DFT results

1. ordered Pt2Ge0.5Si0.5 (C2/m), neutral Pt_Ge center, 24 atoms/cell: PBE density of states within about 0.4 eV of the Fermi energy 0.395 states/eV per atom
2. AuCuSb (Pmm2), neutral Au_Cu center (12-fold site), 24 atoms/cell: PBE density of states within about 0.4 eV of the Fermi energy 0.325 states/eV per atom
3. BaPd2PAs (P4/mmm): PBE (remark: doubtful) density of states within about 0.4 eV of the Fermi energy 0.422 states/eV per atom
4. MgAl2 (P-3m1): revPBE density of states within about 0.4 eV of the Fermi energy 0.424 states/eV per atom